At the the Bethe-Salpeter equation (on r2SCAN's bands) level, As<sub>2</sub>TeS<sub>2</sub> (space group Pnn2, no. 34) (gap: HSE06) shows an E<sub>b</sub>^BSE (lowest singlet exciton) of 0.103 eV and an offset above S<sub>1</sub> of the lowest singlet exciton that is not optically dark of 69 meV.
According to the Bethe-Salpeter equation (on r2SCAN's bands), Ca7Ge4Cl28 (space group P-1) (gap: G0W0) has an E<sub>b</sub>^BSE (lowest singlet exciton) of 1.975 eV, an energy separation from S<sub>1</sub> to the first bright excitonic state of 87 meV, an offset above S<sub>1</sub> of the lowest singlet exciton that is not optically dark of 87 meV, a total oscillator strength per unit volume of the lowest-energy bright exciton of 0.30 per nm³, a polarization-maximized oscillator strength of the lowest bright excitonic transition of 0.9 per nm³ and an energy of the lowest singlet exciton relative to the lowest triplet of 865.0 meV.
According to the Bethe-Salpeter equation (on r2SCAN's bands), TlPF6 (space group R-3) has an E<sub>b</sub>^BSE (lowest singlet exciton) of 1.495 eV, an energy separation from S<sub>1</sub> to the first bright excitonic state of 0.000 meV, an offset above S<sub>1</sub> of the lowest singlet exciton that is not optically dark of 0.000 meV, a total oscillator strength per unit volume of the lowest-energy bright exciton of 11.97 per nm³, a polarization-maximized oscillator strength of the lowest bright excitonic transition of 17.9 per nm³ and an energy of the lowest singlet exciton relative to the lowest triplet of 1750.5 meV.
According to the Bethe-Salpeter equation (on r2SCAN's bands), betaII-Li<sub>3</sub>VO<sub>4</sub> (gap: G0W0) has an E<sub>b</sub>^BSE (lowest singlet exciton) of 2.813 eV, an energy separation from S<sub>1</sub> to the first bright excitonic state of 297 meV, an offset above S<sub>1</sub> of the lowest singlet exciton that is not optically dark of 292 meV and an energy of the lowest singlet exciton relative to the lowest triplet of 384.0 meV.
According to the Bethe-Salpeter equation (on r2SCAN's bands), Sc<sub>2</sub>Si<sub>2</sub>O<sub>7</sub> (space group P4<sub>3</sub>2<sub>1</sub>2, no. 96) (gap: G0W0) has an E<sub>b</sub>^BSE (lowest singlet exciton) of 1.220 eV, an energy separation from S<sub>1</sub> to the first bright excitonic state of 41 meV, an offset above S<sub>1</sub> of the lowest singlet exciton that is not optically dark of 0.000 meV and an energy of the lowest singlet exciton relative to the lowest triplet of 176.1 meV.
According to the Bethe-Salpeter equation (on r2SCAN's bands), beta-SrBr2 (space group Fm-3m) (gap: G0W0) has an E<sub>b</sub>^BSE (lowest singlet exciton) of 0.641 eV, an energy separation from S<sub>1</sub> to the first bright excitonic state of 394 meV, an offset above S<sub>1</sub> of the lowest singlet exciton that is not optically dark of 394 meV, a total oscillator strength per unit volume of the lowest-energy bright exciton of 9.15 per nm³ and a polarization-maximized oscillator strength of the lowest bright excitonic transition of 9.1 per nm³.
According to the Bethe-Salpeter equation (on r2SCAN's bands), GeBr2Cl2 (space group F-43m) (gap: HSE06) has an E<sub>b</sub>^BSE (lowest singlet exciton) of 1.358 eV, an energy separation from S<sub>1</sub> to the first bright excitonic state of 488 meV, a total oscillator strength per unit volume of the lowest-energy bright exciton of 0.75 per nm³, a polarization-maximized oscillator strength of the lowest bright excitonic transition of 0.8 per nm³ and an energy of the lowest singlet exciton relative to the lowest triplet of 346.5 meV.
According to the Bethe-Salpeter equation (on r2SCAN's bands), Sn(O<sub>2</sub>)<sub>2</sub> (space group I4<sub>1</sub>/amd, no. 141) has an E<sub>b</sub>^BSE (lowest singlet exciton) of 1.593 eV, an energy of the lowest singlet exciton relative to the lowest triplet of 952.3 meV, a polarization-maximized oscillator strength of the lowest bright excitonic transition of 0.2 per nm³, a total oscillator strength per unit volume of the lowest-energy bright exciton of 0.14 per nm³, an offset above S<sub>1</sub> of the lowest singlet exciton that is not optically dark of 187 meV and an energy separation from S<sub>1</sub> to the first bright excitonic state of 187 meV.
At the the Bethe-Salpeter equation (on r2SCAN's bands) level, HfSnCl<sub>6</sub> (space group R-3, no. 148) shows an E<sub>b</sub>^BSE (lowest singlet exciton) of 0.513 eV, an energy separation from S<sub>1</sub> to the first bright excitonic state of 0.000 meV, an offset above S<sub>1</sub> of the lowest singlet exciton that is not optically dark of 0.000 meV, a total oscillator strength per unit volume of the lowest-energy bright exciton of 1.93 per nm³, a polarization-maximized oscillator strength of the lowest bright excitonic transition of 5.8 per nm³ and an energy of the lowest singlet exciton relative to the lowest triplet of 263.9 meV.
At the the Bethe-Salpeter equation (on r2SCAN's bands) level, 3R-AgScO<sub>2</sub> shows an E<sub>b</sub>^BSE (lowest singlet exciton) of 0.332 eV, an energy separation from S<sub>1</sub> to the first bright excitonic state of 0.000 meV, an offset above S<sub>1</sub> of the lowest singlet exciton that is not optically dark of 0.000 meV, a total oscillator strength per unit volume of the lowest-energy bright exciton of 9.84 per nm³, a polarization-maximized oscillator strength of the lowest bright excitonic transition of 14.8 per nm³ and an energy of the lowest singlet exciton relative to the lowest triplet of 77.5 meV.
According to the Bethe-Salpeter equation (on r2SCAN's bands), Si<sub>3</sub>O<sub>6</sub>At (space group C2/m, no. 12) has an E<sub>b</sub>^BSE (lowest singlet exciton) of 2.450 eV, an offset above S<sub>1</sub> of the lowest singlet exciton that is not optically dark of 0.000 meV and an energy of the lowest singlet exciton relative to the lowest triplet of 593.7 meV.
At the the Bethe-Salpeter equation (on r2SCAN's bands) level, SnSO<sub>4</sub> (space group P-1, no. 2) shows an E<sub>b</sub>^BSE (lowest singlet exciton) of 0.500 eV, an energy of the lowest singlet exciton relative to the lowest triplet of 593.2 meV, a polarization-maximized oscillator strength of the lowest bright excitonic transition of 8.6 per nm³, a total oscillator strength per unit volume of the lowest-energy bright exciton of 2.87 per nm³, an offset above S<sub>1</sub> of the lowest singlet exciton that is not optically dark of 78 meV and an energy separation from S<sub>1</sub> to the first bright excitonic state of 78 meV.